Simulation summary

Task: estimate the GGA-PBE result for GeSiO₄ (I4₁md) (remark: doubtful: it includes the strain energy of another functional's geometry).
Answer: energy of formation -2.0 eV/atom

Task: estimate the GGA-PBE result for Al₈Fe₄Tm (I4/mmm).
Answer: energy of formation -0.4 eV/atom

Q: What does revPBE give for Mg₃SeTe₂ (P3̄m1) (remark: doubtful: it includes the strain energy of another functional's geometry)?
A: The energy of formation is -0.9 eV/atom.

Task: estimate the GGA-PBEsol result for TaSiC₂ (P6₃mc).
Answer: energy of formation 0.1 eV/atom

Task: estimate the SevenNet-l3i5 (machine-learned potential) result for an atomically thin sheet of silicon ditelluride.
Answer: energy of formation 0.0 eV/atom

Task: estimate the SevenNet-l3i5 (machine-learned potential) result for ilmenite-type sodium metabismuthate.
Answer: energy of formation -1.2 eV/atom

Task: estimate the GGA-PBE result for ZnFeO2 (Pmmm).
Answer: energy of formation -1.0 eV/atom

Q: What does MACE-MPA-0 (machine-learned potential) give for WGeTi (C2/m) (remark: doubtful)?
A: The energy of formation is -0.2 eV/atom.

Q: What does vdW-DF-cx give for MoNbTa₂Se₈ (P3m1) (remark: doubtful: it includes the strain energy of another functional's geometry)?
A: The energy of formation is -0.8 eV/atom.

Q: What does GGA-PBEsol give for AlCd₄Sr₅ (P4/mmm)?
A: The energy of formation is -0.3 eV/atom.

Q: What does SevenNet-l3i5 (machine-learned potential) give for AlInSe₃ (R3̄c)?
A: The energy of formation is -0.5 eV/atom.

Task: estimate the PET-OMAD-S (machine-learned potential) result for Rb₆Cl₅Br (Cmmm).
Answer: energy of formation -1.9 eV/atom

Task: estimate the PW91 result for LuGaO3 (I4/mcm) (remark: doubtful: it includes the strain energy of another functional's geometry).
Answer: energy of formation -2.6 eV/atom

Task: estimate the MACE-MPA-0 (machine-learned potential) result for FeNi₃ (Fm3̄m).
Answer: energy of formation 0.0 eV/atom

Task: estimate the PET-OMat-S (machine-learned potential) result for an atomically thin sheet of stannic sulfide.
Answer: energy of formation -0.4 eV/atom

Task: estimate the PET-OMAD-S+D3(BJ) (machine-learned potential) result for In3Sc2N5 (R-3m).
Answer: energy of formation -0.8 eV/atom